AuNbO4Tl2 in Amm2 by r2SCAN+rVV10 => cell volume per atom 16 Å3/atom
LiYBr2 in P63/mmc by r2SCAN => bulk modulus 39 GPa
AsFeMn in Pnma by r2SCAN => maximum atomic magnetic moment μ_max 3.88 μ_B, μ_0M_s 0.51 T, abs((N_↑ − N_↓)/(N_↑ + N_↓)) at E_F 5 %, lowest energy among non-FM spin configurations, referenced to FM -27 meV per magnetic atom; vs observed: AsFeMn (tetragonal, P4/nmm): ordered moment = 3.6 μB (for Mn, 290 K)
Cl6CoCs2 in Fm-3m by r2SCAN+U+rVV10 => cell volume per atom 28 Å3/atom
Co4Cu3Gd12 in Immm by r2SCAN => density ρ 8.20 g/cm^3, decomposition energy ΔE_d (compound minus competing phases) 55 meV atom⁻¹, cohesive energy 4.19 eV atom⁻¹, density of states at the Fermi level 0.63 per eV per atom
LaScS3 in Pnma by r2SCANh => calculated direct band gap 1.05 eV, density ρ 4.30 g/cm^3
BaClH3Sr in P3m1 by r2SCAN+rVV10 => density ρ 3.95 g/cm^3, decomposition energy ΔE_d (compound minus competing phases) 31 meV atom⁻¹, cohesive energy 3.35 eV atom⁻¹
CaCu5-type SrCu5 in P6/mmm by r2SCAN => calculated band-gap energy 0.0 eV